First-principles data

r²SCAN gives interstitial C at the (8 -9 1 5)/(4 -3 -1 -15) asymmetric grain boundary (86°) of hcp Ru (site ranked 62 of 84 by stability with a machine-learned interatomic potential (1 = most stable), 0.97 solute atoms/nm²) (remark: not checked against measurements) a segregation energy from its most stable site in bulk Ru (negative if bound) of -0.04 eV.